HSE run on Mn₂VS₄(110) surface in C2/m, no. 12, thickness t = 9.2 Å finished: density of states within about 0.2 eV of the Fermi level = 0.223 states/eV per atom, spin polarisation near the Fermi level = 100 %, largest spin moment on one atom = 4.351 μB
GGA-PBEsol run on Sr₂Au₄Al₃Ge in P4̄m2, no. 115, gallium replacing germanium, 1 of 4 replaced finished: substitution energy = -0.3 eV
r²SCAN run on La2InBi5 in Cmmm, Ag substituting for In, 1 in 4 (remark: doubtful) finished: substitution energy = 0.2 eV
GGA-PBEsol run on V₃Rh₇, (100) thin film, ~13 Å thick ({110} of the parent cubic lattice), outermost Rh replaced by Co (remark: doubtful) finished: density of states within about 0.2 eV of the Fermi level = 0.946 states/eV per atom, spin polarisation near the Fermi level = -16.47 %, largest spin moment on one atom = 1.228 μB